Simulation summary

An O atom (bonded to 3 In; 3.43 Å from the defect) at an O vacancy (charge +2; the missing O was bonded to 3 In; nearest metals In at 2.2 Å, In at 2.3 Å, In at 2.4 Å, In at 3.1 Å and In at 3.2 Å) in In$_2$O$_3$ in the amorphous phase was studied in HSE06 on r2SCAN geometries (remark: such values missed their lab check; a learned potential made the glass), where its ¹⁷O quadrupolar coupling constant C_Q equals 4.69 MHz.

Within r2SCAN meta-GGA, an O atom (bonded to 3 In and 1 Ga; 3.70 Å from the defect) at interstitial H (charge -1; as H on metal; nearest metals In at 1.8 Å, In at 2.2 Å, In at 2.8 Å, Ga at 3.6 Å and In at 3.6 Å) in amorphous In-Ga-Zn oxide (In:Ga:Zn = 3:1:1) (remark: such values missed their lab check; a learned potential made the glass; the structure isn't a minimum in HSE06; usually not the lowest form at this charge; includes a lasting rearrangement of the glass) is found to have a ¹⁷O quadrupolar coupling constant C_Q of 4.71 MHz and a η (EFG) of 0.48.

Within r2SCAN with semicore states, an O atom (bonded to 1 Ga and 3 Zn at 1.87 to 2.21 Å) in gallium zinc oxide (amorphous, 1 Ga per 1 Zn) (quenched sample no. 5, free of defects) (remark: such values missed their lab check; a learned potential made the glass) is found to have a ¹⁷O quadrupolar coupling constant C_Q of -3.17 MHz.

An O atom (bonded to 1 In and 2 Ga at 1.83 to 2.35 Å) in amorphous In-Ga-Zn-O (In:Ga:Zn = 1:4:1) (quenched sample no. 5, free of defects) was studied in LAK on r2SCAN geometries (remark: such values missed their lab check; a learned potential made the glass; the sign means little, as η is near 1), where its ¹⁷O quadrupolar coupling constant C_Q equals -4.26 MHz.

An O atom (bonded to 4 In; 3.01 Å from the defect) at an O vacancy holding two H (charge +2; as one H on metal and a hydroxyl; the missing O was bonded to 2 In and 1 Ga; nearest metals Ga at 1.8 Å, In at 2.3 Å, In at 2.9 Å, In at 3.7 Å and Ga at 3.7 Å) in amorphous In-Ga oxide (In:Ga = 1:1) was studied in HSE06 on r2SCAN geometries (remark: such values missed their lab check; a learned potential made the glass), where its ¹⁷O quadrupolar coupling constant C_Q equals -2.18 MHz.

An O atom (bonded to 1 Ga and 2 Zn; 2.89 Å from the defect) (the higher in coupling of 2 such) at interstitial H (charge -1; as H on metal; nearest metals Zn at 1.6 Å, Ga at 2.2 Å, Ga at 2.6 Å, Ga at 3.0 Å and Zn at 3.1 Å) in amorphous In-Ga-Zn-O (In:Ga:Zn = 1:1:4) was studied in HSE06 on r2SCAN geometries (remark: such values missed their lab check; a learned potential made the glass; usually not the lowest form at this charge; includes a lasting rearrangement of the glass), where its ¹⁷O quadrupolar coupling constant C_Q equals 4.86 MHz.

Within LAK on r2SCAN geometries, an O atom (bonded to 3 In and 1 Zn; 3.78 Å from the defect) at interstitial H (charge +1; as a hydroxyl; nearest metals Zn at 2.3 Å, In at 2.6 Å, In at 2.7 Å, In at 2.8 Å and In at 3.0 Å) in indium zinc oxide (amorphous, 2 In per 1 Zn) (remark: such values missed their lab check; a learned potential made the glass) is found to have a ¹⁷O quadrupolar coupling constant C_Q of 2.51 MHz.

Within LAK on r2SCAN geometries, an O atom (bonded to 2 In and 2 Ga at 1.90 to 2.41 Å) in amorphous In-Ga-Zn-O (In:Ga:Zn = 3:2:1) (quenched sample no. 3, free of defects) (remark: such values missed their lab check; a learned potential made the glass) is found to have a ¹⁷O quadrupolar coupling constant C_Q of -3.84 MHz.

Within LAK on r2SCAN geometries, an O atom (bonded to 3 In at 2.09 to 2.21 Å) in amorphous In-Ga-Zn-O (In:Ga:Zn = 10:1:1) (quenched sample no. 7, free of defects) (remark: such values missed their lab check; a learned potential made the glass) is found to have a ¹⁷O quadrupolar coupling constant C_Q of -2.70 MHz.

An O atom (bonded to 2 In and 2 Zn; 3.36 Å from the defect) at an O vacancy holding one H (charge +1; as H on metal; the missing O was bonded to 1 Ga and 2 Zn; nearest metals Ga at 1.8 Å, Zn at 1.9 Å, Zn at 2.1 Å, Zn at 2.9 Å and Ga at 3.3 Å) in amorphous In-Ga-Zn oxide (In:Ga:Zn = 2:1:3) was studied in LAK on r2SCAN geometries (remark: such values missed their lab check; a learned potential made the glass), where its ¹⁷O quadrupolar coupling constant C_Q equals 1.91 MHz.

Within r2SCAN meta-GGA, an O atom (bonded to 1 In, 1 Ga and 1 Zn; 3.39 Å from the defect) at an O vacancy (charge 0; the missing O was bonded to 3 In; nearest metals In at 1.8 Å, In at 2.0 Å, In at 2.5 Å, Zn at 3.4 Å and Ga at 3.5 Å) in amorphous In-Ga-Zn-O (In:Ga:Zn = 2:3:1) (remark: such values missed their lab check; a learned potential made the glass) is found to have a ¹⁷O quadrupolar coupling constant C_Q of 3.63 MHz and a η (EFG) of 0.60.

An O atom (bonded to 4 Zn; to 5 Zn without the defect; 2.51 Å from the defect) at an O vacancy with one H 2.9 Å away (charge -1; as H on metal; the missing O was bonded to 4 Zn; the metals nearest to the vacant site are Zn at 1.5 Å, Zn at 1.6 Å, Zn at 1.8 Å, Zn at 2.3 Å and Zn at 3.2 Å) in indium zinc oxide (amorphous, 1 In per 2 Zn) was studied in r2SCAN meta-GGA (remark: such values missed their lab check; a learned potential made the glass; it may ionize in a larger cell; metals trap two of the electrons, and in HSE06 such forms are almost never as stable as charge +1; the sign means little, as η is near 1), where its ¹⁷O quadrupolar coupling constant C_Q equals 2.64 MHz and its η (EFG) equals 0.92.

An O atom (bonded to 3 In and 1 Ga; 3.64 Å from the defect) at an O vacancy (charge +2; the missing O was bonded to 3 In; nearest metals In at 2.2 Å, In at 2.3 Å, In at 2.4 Å, Ga at 3.6 Å and Ga at 3.8 Å) in indium gallium oxide (amorphous, 3 In per 1 Ga) was studied in r2SCAN meta-GGA (remark: such values missed their lab check; a learned potential made the glass; includes a lasting rearrangement of the glass), where its ¹⁷O quadrupolar coupling constant C_Q equals 2.94 MHz and its η (EFG) equals 0.58.

An O atom (bonded to 2 In and 1 Zn; 3.10 Å from the defect) at an O vacancy (charge 0; the missing O was bonded to 1 In and 3 Zn; nearest metals Zn at 1.6 Å, Zn at 1.8 Å, Zn at 1.8 Å, In at 2.6 Å and Zn at 3.1 Å) in indium zinc oxide (amorphous, 1 In per 3 Zn) was studied in r2SCAN meta-GGA (remark: such values missed their lab check; a learned potential made the glass), where its ¹⁷O quadrupolar coupling constant C_Q equals 6.17 MHz and its η (EFG) equals 0.81.

Within LAK on r2SCAN geometries, an O atom (bonded to 2 In and 1 Ga; 3.64 Å from the defect) at interstitial H (charge -1; as H on metal; nearest metals In at 1.8 Å, Ga at 2.5 Å, Ga at 2.8 Å, Ga at 2.9 Å and Ga at 3.0 Å) in indium gallium oxide (amorphous, 2 In per 1 Ga) (remark: such values missed their lab check; a learned potential made the glass; usually not the lowest form at this charge; includes a lasting rearrangement of the glass) is found to have a ¹⁷O quadrupolar coupling constant C_Q of 4.80 MHz.

Within r2SCAN with semicore states, an O atom (bonded to 1 In and 2 Ga at 1.87 to 2.13 Å) in indium gallium oxide (amorphous, 1 In per 5 Ga) (quenched sample no. 8, free of defects) (remark: such values missed their lab check; a learned potential made the glass) is found to have a ¹⁷O quadrupolar coupling constant C_Q of 5.33 MHz.

Within r2SCAN meta-GGA, an O atom (bonded to 1 In and 2 Zn; to 1 In and 3 Zn without the defect; 2.73 Å from the defect) at an O vacancy (charge +2; the missing O was bonded to 1 Ga and 3 Zn; nearest metals Zn at 2.2 Å, Ga at 2.3 Å, Zn at 2.5 Å, Zn at 2.6 Å and Ga at 3.1 Å) in amorphous In-Ga-Zn-O (In:Ga:Zn = 1:3:6) (remark: such values missed their lab check; a learned potential made the glass; includes a lasting rearrangement of the glass) is found to have a ¹⁷O quadrupolar coupling constant C_Q of 4.36 MHz and a η (EFG) of 0.17.

Within r2SCAN meta-GGA, an O atom (bonded to 2 In and 1 Zn; 2.72 Å from the defect) at an O vacancy holding one H (charge -1; as H on metal; the missing O was bonded to 3 In and 1 Zn; nearest metals In at 2.0 Å, In at 2.0 Å, Zn at 2.3 Å, In at 2.7 Å and Zn at 3.2 Å) in amorphous In-Ga-Zn-O (In:Ga:Zn = 4:2:3) (remark: such values missed their lab check; a learned potential made the glass; it may ionize in a larger cell; metals trap two of the electrons, and in HSE06 such forms are almost never as stable as charge +1) is found to have a ¹⁷O quadrupolar coupling constant C_Q of 5.01 MHz and a η (EFG) of 0.29.

Within LAK on r2SCAN geometries, an O atom (bonded to 3 Ga; 3.64 Å from the defect) at an O vacancy holding two H (charge +2; as one H on metal and a hydroxyl; the missing O was bonded to 3 Ga; nearest metals Ga at 1.6 Å, Ga at 2.6 Å, Ga at 3.0 Å, Ga at 3.3 Å and Ga at 3.3 Å) in amorphous Ga-Zn oxide (Ga:Zn = 5:1) (remark: such values missed their lab check; a learned potential made the glass) is found to have a ¹⁷O quadrupolar coupling constant C_Q of 5.33 MHz.

Within HSE06 on r2SCAN geometries, an O atom (bonded to 2 In and 1 Ga; 3.54 Å from the defect) at interstitial H (charge -1; as H on metal; nearest metals In at 1.9 Å, In at 2.0 Å, Ga at 3.2 Å, Ga at 3.2 Å and In at 3.5 Å) in indium gallium oxide (amorphous, 1 In per 2 Ga) (remark: such values missed their lab check; a learned potential made the glass; usually not the lowest form at this charge; includes a lasting rearrangement of the glass) is found to have a ¹⁷O quadrupolar coupling constant C_Q of 5.31 MHz.

Within r2SCAN meta-GGA, an O atom (bonded to 4 Zn; 3.73 Å from the defect) at interstitial H (charge -1; as H on metal; nearest metals Zn at 1.6 Å, Zn at 1.6 Å, Zn at 2.6 Å, Zn at 2.7 Å and Zn at 2.9 Å) in indium zinc oxide (amorphous, 1 In per 5 Zn) (remark: such values missed their lab check; a learned potential made the glass; the structure isn't a minimum in HSE06; usually not the lowest form at this charge; includes a lasting rearrangement of the glass) is found to have a ¹⁷O quadrupolar coupling constant C_Q of 2.49 MHz and a η (EFG) of 0.19.

An O atom (bonded to 1 In, 1 Ga and 1 Zn; 3.94 Å from the defect) at an O vacancy (charge +2; the missing O was bonded to 1 In and 2 Ga; nearest metals Ga at 1.7 Å, Ga at 2.2 Å, In at 2.3 Å, Zn at 3.1 Å and In at 3.3 Å) in amorphous In-Ga-Zn-O (In:Ga:Zn = 2:1:1) was studied in r2SCAN meta-GGA (remark: such values missed their lab check; a learned potential made the glass; includes a lasting rearrangement of the glass), where its ¹⁷O quadrupolar coupling constant C_Q equals 5.96 MHz and its η (EFG) equals 0.59.

Within r2SCAN with semicore states, an O atom (bonded to 4 In at 2.13 to 2.34 Å) in indium zinc oxide (amorphous, 1 In per 1 Zn) (quenched sample no. 6, free of defects) (remark: such values missed their lab check; a learned potential made the glass) is found to have a ¹⁷O quadrupolar coupling constant C_Q of -2.84 MHz.

An O atom (bonded to 1 In and 2 Ga; to 2 In and 2 Ga without the defect; 3.81 Å from the defect) at an O vacancy (charge 0; the missing O was bonded to 4 In; nearest metals In at 2.0 Å, In at 2.1 Å, In at 2.2 Å, In at 2.6 Å and Ga at 3.5 Å) in amorphous In-Ga-Zn-O (In:Ga:Zn = 3:1:2) was studied in HSE06 on r2SCAN geometries (remark: such values missed their lab check; a learned potential made the glass; includes a lasting rearrangement of the glass), where its ¹⁷O quadrupolar coupling constant C_Q equals 4.07 MHz.

Within LAK on r2SCAN geometries, an O atom (bonded to 4 In at 2.14 to 2.21 Å) in indium zinc oxide (amorphous, 5 In per 1 Zn) (quenched sample no. 6, free of defects) (remark: such values missed their lab check; a learned potential made the glass) is found to have a ¹⁷O quadrupolar coupling constant C_Q of 2.05 MHz.

An O atom (bonded to 1 Ga and 2 Zn; 2.69 Å from the defect) at an O vacancy holding two H (charge 0; as two H on metals; the missing O was bonded to 1 In, 1 Ga and 1 Zn; nearest metals Zn at 1.8 Å, Ga at 2.1 Å, In at 2.6 Å, Ga at 3.1 Å and Ga at 3.2 Å) in amorphous In-Ga-Zn-O (In:Ga:Zn = 1:2:1) was studied in r2SCAN meta-GGA (remark: such values missed their lab check; a learned potential made the glass), where its ¹⁷O quadrupolar coupling constant C_Q equals 5.81 MHz and its η (EFG) equals 0.44.

Within HSE06 on r2SCAN geometries, an O atom (bonded to 2 Ga and 1 Zn; 3.63 Å from the defect) at an O vacancy holding two H (charge 0; as two H on metals; the missing O was bonded to 2 In, 1 Ga and 1 Zn; nearest metals In at 2.0 Å, Ga at 2.3 Å, Zn at 2.6 Å, In at 2.6 Å and Zn at 3.5 Å) in low-density amorphous structure of InGaZnO$_4$ at 4.75 grams per cubic centimetre (remark: such values missed their lab check; a learned potential made the glass; includes a lasting rearrangement of the glass) is found to have a ¹⁷O quadrupolar coupling constant C_Q of 5.34 MHz.

Within LAK on r2SCAN geometries, an O atom (bonded to 2 Ga and 1 Zn at 1.81 to 1.99 Å) in gallium zinc oxide (amorphous, 2 Ga per 1 Zn) (quenched sample no. 5, free of defects) (remark: such values missed their lab check; a learned potential made the glass) is found to have a ¹⁷O quadrupolar coupling constant C_Q of 4.97 MHz.